| compound | case | functional | remark | result |
|---|---|---|---|---|
| symmetric [1-210] tilt GB on the (10-11) plane in hcp Ru | - | PBEsol | not checked against measurements | work of separation, W<sub>sep</sub> 6.10 J/m2 |
| Σ75 (7-51)[11-2] symmetric tilt grain boundary in bcc W | - | r2SCAN | not checked against measurements | work of separation, W<sub>sep</sub> 4.95 J/m2 |
| Σ77 (645)[11-2] symmetric tilt grain boundary in fcc Ir | - | PBEsol | not checked against measurements | work of separation, W<sub>sep</sub> 4.32 J/m2 |
| junction of two bcc Mo(110) electrodes separated by F at 7.1 atoms per nm² | listed from the bottom up, close-packed rows parallel | r2SCAN | this method missed its lab check; an idealized interface | work of separation W<sub>sep</sub> at the weakest plane 2.44 J/m2 |